Calculated properties

* Cs2NaCrF6 (Fm-3m): HLE17 net moment 0.30 μB/atom
* Cs2NaMnH6 (P-3m1), (0001) in-plane biaxial strain of +1.5%: mBJ net moment 0.20 μB/atom
* Np2Rh2Al (P4/mbm): DFT-PBEsol net moment 1.35 μB/atom
* VNi7 (Fm-3m): DFT-HSE06 net moment 0.94 μB/atom
* Na5Co2S4Br (I4mm): DFT-PBEsol net moment 0.00 μB/atom
* Zn3FeS4 (I-42m): DFT-HSE06 net moment 0.50 μB/atom
* Hf4Ir2Co (R-3m): DFT (LDA) net moment 0.04 μB/atom
* YMnCuSb2 (I-4m2): vdW-DF (remark: not the ground state) net moment 0.68 μB/atom
* Mn2NiAl3 (P4/mmm): rSCAN net moment 0.91 μB/atom
* MnCo2Al3 (I4/mmm): r2SCAN+SOC (remark: doubtful: the run may have ended in a false, metastable or unconverged electronic or spin state) net moment 0.67 μB/atom
* Fe5Pt2PdNi2 (P4/mmm): DFT-r2SCAN net moment 1.74 μB/atom
* cubic Laves phase YCo2: DFT-PBEsol net moment 0.55 μB/atom; vs measured: YCo2 (amorphous): saturation moment per atom = 1.07 μB (approximate, moment per Co atom)
* MoFe2B4 (Immm), (001) in-plane biaxial strain of -2%: DFT-PBEsol net moment 0.20 μB/atom
* Ca2LaRuO6 (P-1): DFT (LDA) net moment 0.30 μB/atom
* Cr2Co5Ni (I4/mmm): DFT-HSE06 net moment 2.17 μB/atom
* ZnIrF6 (R-3): TM net moment 0.12 μB/atom
* Fe5Ir (Amm2), +0.75% shear strain between [100] and [001]: optB86b-vdW (remark: doubtful) net moment 0.00 μB/atom
* NaMnPO5 (P-1), +1.5% shear strain between [001] and [010]: DFT-r2SCAN net moment 0.00 μB/atom
* MnNiGe4 (P4/mmm): DFT-PBEsol net moment 0.08 μB/atom
* ScMn2In4 (I4/mmm): DFT-HSE06 net moment 1.18 μB/atom
* manganese disulfide (Fmm2): DFT-PBEsol net moment 0.34 μB/atom
* ZnV2O4 (R3m), spins ferromagnetic: DFT-r2SCAN net moment 0.57 μB/atom
* Co2AlSn (I4/mmm): DFT-r2SCAN net moment 0.35 μB/atom
* ZnMn2TiO6 (R3), (0001) in-plane biaxial strain of -1.5%: rMS-RPBEl net moment 0.20 μB/atom